Simulation summary

When Cd(Ga) in Ba₂Pt₅Ga₄ [No. 69] (1 of 12 replaced) is calculated with HSE06, the ΔE_sub is 0.86 eV.

When Sc4C2STe [Amm2] is calculated with r2SCAN, the volume per atom is 16.7 Å3/atom.

When a sheet of AsSeCl [P63mc] (3 layers) is calculated with HSE06+D3(BJ), the computed bandgap energy is 0.00 eV.

When Ca(Ba) in Ba₆IrPt₂ [No. 148] (1 of 24 replaced) is calculated with PBEsol, the average DOS within approximately ±0.4 eV of the Fermi level is 0.648 states/eV per atom.

When Zr₅C₂N₃ [No. 139] is calculated with PBEsol (remark: without LO-TO splitting), the highest phonon wavenumber at q = 0 (without LO–TO splitting) is 569 cm⁻¹.

When Ti₃S₅Te [No. 157] is calculated with r²SCAN+D3(BJ), the volume per atom is 20.7 Å3/atom.

When ScMnFe₂C [No. 123] is calculated with r2SCAN, the average DOS within approximately ±0.4 eV of the Fermi level is 0.630 states/eV per atom, the spin polarization near the Fermi level is -27.28 % and the maximum spin magnetic moment on a single atom is 3.033 μ_B.

When CrMo₃C₂N₂ (11-20) [No. 156] (5.6 Å thick film) is calculated with PBEsol+DMFT, the largest lasting magnetic moment of any d shell in the paramagnetic regime is 1.717 μ_B and the largest unscreened (instantaneous) d-shell local moment is 2.495 μ_B.

When SnHg3S4 [I-42m] is calculated with LDA, the effective mass of electrons is 0.28 mₑ.

When SrGe2 [R-3m] is calculated with optPBE-vdW (remark: doubtful: it includes the strain energy of another functional's geometry), the formation enthalpy is -0.53 eV/atom.

When Zr2TiS3Se3 [Cm] is calculated with PET-OMat-S+D3(BJ) (machine-learned potential), the Voigt–Reuss–Hill shear modulus is 27.04 GPa, the Young's modulus E in the Hill approximation is 65.71 GPa and the VRH Poisson's ratio is 0.215.

We ran r2SCAN on LiLuTe₂ (11-20) [No. 166] (14.7 Å thick film) and found that its surface energy σ is 0.64 J/m2.

When Ca₄N₂ClI (11-20) [No. 166] (5.5 Å thick film) is calculated with r2SCAN, the electron affinity (EA) is 2.08 eV.

We ran PBEsol on Al(As) (next to 6 Cr and 3 Ti) in TiCrAs [No. 189] (1 of 9 replaced) and found that its average DOS within approximately ±0.4 eV of the Fermi level is 0.847 states/eV per atom, its spin polarization near the Fermi level is -9.20 % and its maximum spin magnetic moment on a single atom is 0.246 μ_B.

We ran LDA on the (110) surface of Li2CaBr4 [C2/m] (8.1 Å film) (remark: doubtful: it includes the strain energy of another functional's geometry) and found that its surface energy σ is 0.30 J/m2.

When a (100) thin film of CaMgBi (roughly 9 angstroms thick, using the ordered phase's crystallographic axes) is calculated with rMS-RPBEl, the computed bandgap energy is 0.00 eV.